Simulation summary

- IrPdSn2 (Pmc21): DFT (r2SCAN) plasma frequency 4.18 eV, rms Fermi velocity 7.14 ×10⁵ m/s, resistivity times mean free path 21.2 ×10⁻¹⁶ Ω m², lowest plasma frequency 3.28 eV, highest plasma frequency 5.14 eV, resistivity times mean free path along best axis 15.3 ×10⁻¹⁶ Ω m²
- RuRh4Pt5 (#123): DFT (r2SCAN) shear modulus 120 GPa, Young's modulus 312 GPa, Poisson ratio 0.30, density 17.1 g/cm³, hydrostatic bulk modulus 260 GPa, universal anisotropy index 0.30
- Zn2In (#227): DFT (r2SCAN) calculated band gap 0.00 eV
- YNi2Sb (#194): DFT (r2SCAN) states at the Fermi level 0.47 per eV per atom